Simulation summary

compound	space group	functional	DMC atomization energy per atom [eV/atom]	experimental value
Al2 Mg1 S2 Se2	R-3m	diffusion Monte Carlo on cohesion (with LDA's fixed nodes)	4.14	-
rubidium pentasulfide (Rb2S5)	P212121	diffusion Monte Carlo on cohesion (with LDA's fixed nodes)	2.99	-
Ba1 P10 Si7	P1	diffusion Monte Carlo on cohesion (with LDA's fixed nodes)	4.15	-
Al2 B2 Ba1 O7	R32	diffusion Monte Carlo on cohesion (with LDA's fixed nodes)	6.47	-
B3 Br1 O9 Sr5	C2221	diffusion Monte Carlo on cohesion (with LDA's fixed nodes)	5.97	-
Ca4N2BrF	Pm	diffusion Monte Carlo on cohesion (with LDA's fixed nodes)	4.23	-
tristrontium aluminate (Sr3Al2O6)	R-3	diffusion Monte Carlo on cohesion (with LDA's fixed nodes)	5.84	-
strontium thiocyanate (Sr(SCN)2)	C2/c	diffusion Monte Carlo on cohesion (with LDA's fixed nodes)	5.16	-
Ba1 Mg1 O2	P3121	diffusion Monte Carlo on cohesion (with LDA's fixed nodes)	5.12	-
B2 Ba4 N4 O1	Cmce	diffusion Monte Carlo on cohesion (with LDA's fixed nodes)	5.27	-
barite-type barium selenate	-	diffusion Monte Carlo on cohesion (with LDA's fixed nodes)	4.46	-
antifluorite lithium oxide	-	diffusion Monte Carlo on cohesion (with LDA's fixed nodes)	4.01	cohesive energy = 4.033 eV per atom
barium orthothiophosphate (Ba3P2S8)	P-3m1	diffusion Monte Carlo on cohesion (with LDA's fixed nodes)	4.20	-
C4 N4 S3	P21/m	diffusion Monte Carlo on cohesion (with LDA's fixed nodes)	4.90	-
BaTe2O6	Cmcm	diffusion Monte Carlo on cohesion (with LDA's fixed nodes)	4.04	-
scheelite-type zirconium germanate	-	diffusion Monte Carlo on cohesion (with LDA's fixed nodes)	6.36	-